Computed values

AlNbO4 (I-4m2, No. 119) was studied in optB86b-vdW, where its heat of formation equals -2.89 eV per atom.
stannite-type Cu2HgGeS4 was studied in PBEsol, where its minimum optical phonon frequency ω_min at the Γ point (imaginary modes negative) equals 44.63 1/cm.
BaLaTe2 (R-3m, No. 166) was studied in r2SCAN+D3(BJ), where its electronic DOS in a window of about ±0.2 eV centered on the Fermi energy equals 0.500 states/eV per atom and its average band velocity magnitude at EF equals 5.310 10⁵ m/s.
F (P63/m, No. 176) was studied in r2SCAN+D3(BJ), where its minimum optical phonon frequency ω_min at the Γ point (imaginary modes negative) equals -58.91 1/cm.
Within r²SCAN, NbIr2Cu (P4/mmm, No. 123) is found to have a length of lattice vector a of 3.983 angstrom, a lattice parameter c of 3.621 angstrom, a crystallographic density Dx of 15.64 g/cm^3 and a ⟨dNN⟩ of 2.691 angstrom.
Within r²SCAN, 3R-CuGaO2 (+1.6% uniaxial deformation along [0001], cell otherwise fixed) is found to have a ⟨dNN⟩ of 1.907 angstrom, a shortest Cu–neighbor distance in the first coordination shell of 1.877 angstrom and a longest Cu–neighbour distance in the first coordination sphere of 1.877 angstrom.
Within HSE06, TiNb5N6 (P-62m, No. 189) is found to have a heat of formation of -1.34 eV per atom.
Within PBEsol, Mg2PtZn (P4/mmm, No. 123) (remark: without LO-TO splitting) is found to have a highest phonon wavenumber at q = 0 (without LO–TO splitting) of 316 1/cm.